Simulation summary

lead magnesium tin sulfide Pb$_{2}$MgSn$_{2}$S$_{5}$ (R$\bar{3}$m) by PET-OMat-S (machine-learned potential) -> lowest zone-center optical phonon frequency (negative if imaginary) 32.44 1/cm
magnesium gallium telluride MgGa$_{2}$Te$_{4}$ (P$\bar{4}$2m) by DFT (r2SCAN) -> lowest zone-center optical phonon frequency (negative if imaginary) 57.94 1/cm, κ$_{l}$,avg (300 K) 6.407 W/(m K), κ$_{L}$ (⊥ c, 300 K) 7.649 W/(m K), c-axis phonon thermal conductivity κ$_{ph}$ at T = 300 K 3.921 W/(m K), average κ$_{L}$ at 300 K (isotopically pure) 6.610 W/(m K)
FeGe2 (I4/mcm), -2.4% uniaxial strain along [001], other dimensions held by PET-OMat-S (machine-learned potential) -> lowest zone-center optical phonon frequency (negative if imaginary) 140.9 1/cm
CaGa3Ge (Cm) by PET-OMat-S (machine-learned potential) -> lowest zone-center optical phonon frequency (negative if imaginary) 45.16 1/cm
magnetite (Fe3O4) (Fd-3m), +3% uniaxial strain along [001], other dimensions held by DFT (r2SCAN) -> lowest zone-center optical phonon frequency (negative if imaginary) 130.0 1/cm
InSbGeTe$_{4}$ (R3m), under biaxial strain of +2% in the (0001) plane, other dimensions fixed by rVV10 -> lowest zone-center optical phonon frequency (negative if imaginary) -45.48 1/cm
Ba6MgZnO8 (R32) by HISS+SOC -> lowest zone-center optical phonon frequency (negative if imaginary) 58.55 1/cm
yttrium indium gallium nitride YIn$_{3}$GaN$_{5}$ (R3m) by DFT-PBEsol -> lowest zone-center optical phonon frequency (negative if imaginary) 39.06 1/cm
Ti$_{2}$PdAu$_{3}$ intermetallic (P4mm), lattice fixed to that of Zr$_{2}$PdAu$_{3}$ by DFT-PBEsol -> lowest zone-center optical phonon frequency (negative if imaginary) 46.71 1/cm
BAl$_{2}$N$_{3}$ (Cc), (100) plane strained biaxially by +2% by DFT-PBEsol -> lowest zone-center optical phonon frequency (negative if imaginary) 244.9 1/cm, orientationally averaged electronic relative permittivity ε$_{r}$,∞ 4.926, orientationally averaged refractive index in the long-wavelength limit 2.219
LaYGaAl intermetallic (Amm2) by MACE-MPA-0 (machine-learned potential) -> lowest zone-center optical phonon frequency (negative if imaginary) 74.23 1/cm
1T-NbTe2 (P-3m1), -1.5% uniaxial strain along [1-100], other dimensions held by rev-vdW-DF2 -> lowest zone-center optical phonon frequency (negative if imaginary) 106.3 1/cm
hcp Co, uniaxial ε_[1$\bar{1}$00] = +2%, ε$_{⊥}$ = 0 by hybrid DFT (HSE06) (remark: doubtful: it relaxed to a cell whose proportions differ from the given one's by over 8%) -> lowest zone-center optical phonon frequency (negative if imaginary) 62.53 1/cm
MgRu$_{2}$ZnGa$_{2}$ intermetallic (P$\bar{3}$m1) by DFT-PBEsol -> lowest zone-center optical phonon frequency (negative if imaginary) 93.57 1/cm, phonon resistivity ρ$_{ph}$ perpendicular to c at T = 300 K 18.77 μΩ·cm, c-axis resistivity due to electron-phonon scattering at 300 K 70.26 μΩ·cm, electron-phonon coupling strength λ 0.409, electron mean free path (EMFP) at 300 K 5.905 nm
vanadium ruthenium silicide VRu$_{2}$Si (Fm$\bar{3}$m), pressurized to 2.5 GPa by DFT (LDA) (remark: not the ground state) -> lowest zone-center optical phonon frequency (negative if imaginary) 232.0 1/cm
Sn$_{2}$AsI (R$\bar{3}$m) by DFT (r2SCAN) -> lowest zone-center optical phonon frequency (negative if imaginary) 26.80 1/cm
mercury zinc sulfide HgZn$_{3}$S$_{4}$ (P$\bar{4}$3m) by PET-OMAD-S (machine-learned potential) -> lowest zone-center optical phonon frequency (negative if imaginary) 50.64 1/cm
magnesium lead sulfide Mg$_{2}$Pb$_{3}$S$_{5}$ (R$\bar{3}$m) by MACE-MPA-0 (machine-learned potential) -> lowest zone-center optical phonon frequency (negative if imaginary) 33.36 1/cm
niobium osmium antimonide NbOsSb (F$\bar{4}$3m) by GAM -> lowest zone-center optical phonon frequency (negative if imaginary) 184.0 1/cm
LiThNSe (R$\bar{3}$m), sheared by +6.75% between the [11$\bar{2}$0] and [1$\bar{1}$00] axes by DFT-PBEsol -> lowest zone-center optical phonon frequency (negative if imaginary) 81.34 1/cm
Cd$_{4}$HgS$_{3}$Te$_{2}$ (R3m), sheared by +4.5% between the [11$\bar{2}$0] and [1$\bar{1}$00] axes by Stillinger-Weber (force field) -> lowest zone-center optical phonon frequency (negative if imaginary) 34.92 1/cm
HfCdGa2 (P4/mmm) by DFT-PBEsol -> lowest zone-center optical phonon frequency (negative if imaginary) 100.6 1/cm
rubidium calcium magnesium fluoride Rb$_{2}$CaMgF$_{6}$ (Fm$\bar{3}$m) by DFT (LDA) -> lowest zone-center optical phonon frequency (negative if imaginary) 73.21 1/cm
tin zinc selenide Sn$_{3}$ZnSe$_{4}$ (Amm2), lattice fixed to that of Cd$_{3}$ZnSe$_{4}$ by DFT (r2SCAN) -> lowest zone-center optical phonon frequency (negative if imaginary) -83.81 1/cm
W$_{2}$GeC (P6$_{3}$/mmc) by hybrid DFT (HSE06) -> lowest zone-center optical phonon frequency (negative if imaginary) 57.38 1/cm
Nb$_{4}$Rh$_{4}$Ga$_{2}$BiSb (I$\bar{4}$), lattice fixed to that of Nb$_{4}$Co$_{4}$Ga$_{2}$BiSb by hybrid DFT (HSE06) -> lowest zone-center optical phonon frequency (negative if imaginary) 116.8 1/cm
delta1-MoN, sheared by +2.4% between the [11$\bar{2}$0] and [0001] axes by DFT (LDA) -> lowest zone-center optical phonon frequency (negative if imaginary) 490.9 1/cm
Sn$_{6}$SiO$_{8}$ (F$\bar{4}$3m), sheared by +1.12% between the [110] and [001] axes by DFT (r2SCAN) -> lowest zone-center optical phonon frequency (negative if imaginary) -47.22 1/cm, orientationally averaged electronic relative permittivity ε$_{r}$,∞ 4.931
zirconium aluminum carbide Zr$_{3}$AlC (Pm$\bar{3}$m) by DFT-PBEsol -> lowest zone-center optical phonon frequency (negative if imaginary) 178.0 1/cm
V$_{4}$RhAu$_{3}$ intermetallic (I4/mmm), lattice fixed to that of Ta$_{4}$RhAu$_{3}$ by SevenNet-0 (machine-learned potential) (remark: doubtful: it relaxed to a cell whose proportions differ from the given one's by over 8%) -> lowest zone-center optical phonon frequency (negative if imaginary) -128.4 1/cm
lutetium zirconium tantalum oxide LuZrTaO$_{6}$ (P4$_{2}$nm) by DFT (r2SCAN) -> lowest zone-center optical phonon frequency (negative if imaginary) 66.65 1/cm, orientationally averaged electronic relative permittivity ε$_{r}$,∞ 4.609, orientationally averaged refractive index in the long-wavelength limit 2.147, n$_{e}$ − n$_{o}$ 0.104
indium gallium telluride InGaTe (P3m1) by hybrid DFT (HSE06) -> lowest zone-center optical phonon frequency (negative if imaginary) 61.69 1/cm